Calculated properties

BaHCl [P4/nmm, No. 129]; r2SCAN+rVV10; energy of formation -1.92 eV/atom